Simulation summary

the study of a defect (r²SCAN, against HSE06's band edges, with one trapped carrier's self-interaction removed) gives an interstitial Cu atom in wolframite-type gallium tantalate a ΔH$_{f}$ of the defect at E$_{F}$ = E$_{VBM}$ + E$_{g}$/2 in its most favorable growth limit of 2.10 eV and a copper interstitial defect formation energy relative to the pure element, with the Fermi level at midgap of 2.10 eV.

r²SCAN+rVV10 predicts that the (10-13) surface of AlSiTe3 (P-31m) has a γ$_{surf}$ of 0.25 J m⁻².

r2SCAN predicts that cubic Dy$_{3}$Rh$_{8}$Sb$_{4}$ (Fm$\bar{3}$m) (remark: 4f moments left out) has a magnetization M of 0.00 μ_B/atom.

HSE06 gives InAlSe2 (I4/mcm) a theoretical bandgap of 0.00 eV.

r2SCAN gives the (101) face of tetragonal Pd$_{5}$AlP (P4/mmm) a work function of 4.44 eV.

r2SCAN gives trigonal Tl$_{2}$GeF$_{6}$ (thallium hexafluorogermanate) (P$\bar{3}$m1) a magnetization M of 0.00 μ_B/atom.

G₀W₀@r²SCAN, before the exciton gives monoclinic zirconia a theoretical G0W0 band gap without excitonic effects of 5.57 eV.

r²SCAN+rVV10 predicts that the (310) face of monoclinic Pt$_{5}$B$_{2}$ (C2/c) has a work function of 5.54 eV.

r2SCAN gives orthorhombic Fe$_{5}$Be (Cmmm) a V/N of 11.1 Å3/atom.

r2SCAN predicts that the (001) surface of Lu3Co2Cd (P4/mmm) has an energy of adsorption of H$_{2}$O (r²SCAN meta-GGA) of -0.75 eV, an energy of adsorption of NH$_{3}$ (r²SCAN meta-GGA) of -0.88 eV and an E$_{ads}$(H$_{2}$O) − E$_{ads}$(NH$_{3}$) (r2SCAN) of 0.13 eV.

HSE06 gives triclinic Cu$_{15}$VMo$_{8}$O$_{32}$ (P1) a theoretical smallest direct gap of 2.14 eV.

RPBE predicts that Sc4NiCd (F-43m) (compare: elements) has a volume V from the Hammer–Hansen–Nørskov functional (RPBE) of 21.84 Å3/atom, a ΔE$_{f}$ (RPBE) of -0.292 eV atom⁻¹ and a largest magnetic moment on any atom in GGA-RPBE of 0.00 μ_B.

r2SCAN predicts that hexagonal YGa$_{2}$ (P6/mmm) has a shear modulus G of 63 GPa and a Young's modulus of 151 GPa.

derived from HSE06, and from the study of doping limits (r²SCAN+rVV10, against HSE06's band edges) gives rhombohedral ordered Ga$_{0.5}$Al$_{0.5}$Sb (R3m) an energy difference between the n-type and p-type doping limits of 2.02 eV.

r2SCAN predicts that orthorhombic Al$_{7}$Ta$_{16}$AsO$_{48}$ (Fmmm) (no spin) has a formation energy of -2.97 eV atom⁻¹.

HSE06 predicts that monoclinic Cu$_{2}$GeSeS$_{2}$ (Cc) has a theoretical smallest direct gap of 1.09 eV.

r²SCAN+rVV10 predicts that CaFe2O4-type strontium yttrium oxide has a formation energy of -3.69 eV atom⁻¹.

r2SCAN predicts that columbite manganese niobate has a theoretical bandgap of 2.08 eV.

r2SCAN gives tetragonal Nb$_{4}$Au (I4/m) a magnetization M of 0.00 μ_B/atom.

r2SCAN predicts that the (11-20) surface of Sc3Rh2In3 (P-62m) has a γ$_{surf}$ of 1.35 J m⁻².

PBEsol predicts that Nb4SnC3 (P63/mmc) has a theoretical density of 8.26 g/cm3, an energy above the convex hull of competing phases of 13 meV atom⁻¹ and an electronic density of states at the Fermi level N(E$_{F}$) of 0.42 per eV per atom.

r²SCAN, against HSE06's band edges predicts that an interstitial K atom in tetragonal Hf$_{3}$GeO$_{8}$ (I$\bar{4}$2m) has a defect donor level below the conduction band edge of 1.90 eV, an acceptor level position above E$_{v}$ of 4.48 eV and a depth of the deepest CTL from the closest band edge of 1.90 eV.

r2SCAN predicts that orthorhombic Au$_{2}$Ga (Cmc2$_{1}$) has a magnetization M of 0.00 μ_B/atom.

r2SCAN gives the (023) face of orthorhombic Sc$_{3}$Se (Cmcm) a work function of 3.46 eV.

r2SCAN gives Zr2N2S (P-3m1) a magnetization M of 0.00 μ_B/atom.

r²SCAN+U gives rhombohedral lanthanum ferrite a magnetization M of 0.00 μ_B/atom. In experiments on LaFeO3 (orthorhombic perovskite, Pnma), the saturation moment per atom is 0.0088 μB (single crystal, in a saturating field, weak ferromagnetic moment of canted antiferromagnet, bulk).

the study of a defect in HSE06 (with r²SCAN+rVV10's lattice and size correction) gives Cd-site Li in cubic Cd$_{3}$BeSe$_{4}$ (P$\bar{4}$3m) a HSE06 donor ionization energy of 1.76 eV, a HSE06 defect acceptor level above the VBM of 0.37 eV and an ionisation energy of the defect's deepest level with respect to the nearer band edge (HSE06) of 0.37 eV.

r²SCAN+rVV10 gives spiroffite (Mn$_{2}$Te$_{3}$O$_{8}$) a formation energy of -1.44 eV atom⁻¹.

HSE06 gives tetragonal ordered BeTe$_{0.5}$Se$_{0.5}$ (I$\bar{4}$2d) a theoretical smallest direct gap of 2.95 eV and a bandgap calculated with spin–orbit coupling (SOC) of 2.74 eV.

r2SCAN gives monoclinic Zr$_{2}$NbC$_{2}$ (C2/m) a formation energy of -0.75 eV atom⁻¹.

r2SCAN gives monoclinic Sr$_{5}$SnNb$_{36}$O$_{96}$ (Pm) a formation energy of -2.94 eV atom⁻¹.

r2SCAN predicts that the (011) surface of Sr2CaTeO6 (P21/c) has a γ$_{surf}$ of 1.25 J m⁻².